Computed values

| compound | space group | theory | result |
|---|---|---|---|
| ScMoFe<sub>4</sub> | No. 216 | r²SCAN | unscreened Drude plasma frequency ħω_p 3.10 eV; position of the lowest plasmon resonance 9.69 eV; negative of the ratio of the real to the imaginary part of the permittivity at 633 nm 0.18; solar absorptivity of the opaque material 39 %; visible light transmittance of a 10 nm film 16 %; interband ε<sub>2</sub> averaged over 800–2500 nm 36 |
| PtGaSn | F-43m | r²SCAN | unscreened Drude plasma frequency ħω_p 7.03 eV; position of the lowest plasmon resonance 14.58 eV; negative of the ratio of the real to the imaginary part of the permittivity at 633 nm 0.30; solar absorptivity of the opaque material 34 %; visible light transmittance of a 10 nm film 29 %; interband ε<sub>2</sub> averaged over 800–2500 nm 19 |
| La2RhGe2 | C2/m | r²SCAN | unscreened Drude plasma frequency ħω_p 2.56 eV; smallest principal value of unscreened ħω_p 1.78 eV; position of the lowest plasmon resonance 13.82 eV; solar absorptivity of the opaque material 50 %; visible light transmittance of a 10 nm film 32 %; hyperbolic spectral bandwidth Δ(ħω) 0.00 eV |
| CaScCu<sub>2</sub>Si<sub>2</sub> | No. 164 | r²SCAN | unscreened Drude plasma frequency ħω_p 3.62 eV; smallest principal value of unscreened ħω_p 3.03 eV; position of the lowest plasmon resonance 14.78 eV; solar absorptivity of the opaque material 51 %; visible light transmittance of a 10 nm film 26 %; hyperbolic spectral bandwidth Δ(ħω) 0.12 eV |
| TaCoB<sub>2</sub> | No. 62 | r²SCAN | unscreened Drude plasma frequency ħω_p 2.07 eV; smallest principal value of unscreened ħω_p 1.90 eV; position of the lowest plasmon resonance 23.85 eV; solar absorptivity of the opaque material 43 %; visible light transmittance of a 10 nm film 27 %; hyperbolic spectral bandwidth Δ(ħω) 0.00 eV |
| Sc<sub>2</sub>PtZn | No. 123 | r²SCAN | unscreened Drude plasma frequency ħω_p 4.73 eV; smallest principal value of unscreened ħω_p 4.35 eV; position of the lowest plasmon resonance 12.92 eV; negative of the ratio of the real to the imaginary part of the permittivity at 633 nm 0.39; solar absorptivity of the opaque material 43 %; visible light transmittance of a 10 nm film 39 % |
| Ca3Ni2Zn7 | R-3m | r²SCAN | unscreened Drude plasma frequency ħω_p 3.99 eV; smallest principal value of unscreened ħω_p 3.76 eV; position of the lowest plasmon resonance 11.86 eV; negative of the ratio of the real to the imaginary part of the permittivity at 633 nm 0.64; solar absorptivity of the opaque material 30 %; visible light transmittance of a 10 nm film 28 % |
| Zr5Sn | P-62m | r²SCAN | unscreened Drude plasma frequency ħω_p 2.60 eV; smallest principal value of unscreened ħω_p 2.19 eV; position of the lowest plasmon resonance 16.44 eV; negative of the ratio of the real to the imaginary part of the permittivity at 633 nm 0.14; solar absorptivity of the opaque material 40 %; visible light transmittance of a 10 nm film 19 % |
| AgMn2Cl6 | P-31m | r²SCAN+U | unscreened Drude plasma frequency ħω_p 1.46 eV; smallest principal value of unscreened ħω_p 1.38 eV; position of the lowest plasmon resonance 1.24 eV; transparency window width above the plasmon energy 0.00 eV; solar absorptivity of the opaque material 82 %; visible light transmittance of a 10 nm film 91 % |
| CaLaPt<sub>4</sub> | No. 216 | r²SCAN | unscreened Drude plasma frequency ħω_p 4.44 eV; position of the lowest plasmon resonance 11.93 eV; negative of the ratio of the real to the imaginary part of the permittivity at 633 nm 0.07; solar absorptivity of the opaque material 41 %; visible light transmittance of a 10 nm film 27 %; interband ε<sub>2</sub> averaged over 800–2500 nm 35 |
| Ta<sub>4</sub>Pd<sub>3</sub>Te<sub>16</sub> | No. 12 | r²SCAN+rVV10 | unscreened Drude plasma frequency ħω_p 1.90 eV; smallest principal value of unscreened ħω_p 0.84 eV; position of the lowest plasmon resonance 18.35 eV; solar absorptivity of the opaque material 51 %; visible light transmittance of a 10 nm film 33 %; hyperbolic spectral bandwidth Δ(ħω) 0.00 eV |
| Sr<sub>2</sub>Mg<sub>2</sub>Pt | No. 15 | r²SCAN | unscreened Drude plasma frequency ħω_p 2.93 eV; smallest principal value of unscreened ħω_p 2.42 eV; position of the lowest plasmon resonance 8.52 eV; negative of the ratio of the real to the imaginary part of the permittivity at 633 nm 0.74; solar absorptivity of the opaque material 37 %; visible light transmittance of a 10 nm film 42 % |
| BaIrZn2In | P4/mmm | r²SCAN | unscreened Drude plasma frequency ħω_p 3.03 eV; smallest principal value of unscreened ħω_p 2.91 eV; position of the lowest plasmon resonance 11.71 eV; solar absorptivity of the opaque material 61 %; visible light transmittance of a 10 nm film 32 %; hyperbolic spectral bandwidth Δ(ħω) 0.03 eV |
| Heusler Ni<sub>2</sub>FeAl | - | r²SCAN | unscreened Drude plasma frequency ħω_p 6.54 eV; position of the lowest plasmon resonance 16.46 eV; solar absorptivity of the opaque material 39 %; visible light transmittance of a 10 nm film 22 %; interband ε<sub>2</sub> averaged over 800–2500 nm 9.1 |
| SrNbGe<sub>3</sub> | No. 194 | r²SCAN | unscreened Drude plasma frequency ħω_p 3.06 eV; smallest principal value of unscreened ħω_p 2.74 eV; position of the lowest plasmon resonance 15.33 eV; solar absorptivity of the opaque material 49 %; visible light transmittance of a 10 nm film 24 %; hyperbolic spectral bandwidth Δ(ħω) 0.00 eV |
| delta-NiIn | No. 221 | r²SCAN | unscreened Drude plasma frequency ħω_p 6.98 eV; position of the lowest plasmon resonance 12.29 eV; solar absorptivity of the opaque material 42 %; visible light transmittance of a 10 nm film 33 %; interband ε<sub>2</sub> averaged over 800–2500 nm 2.8 |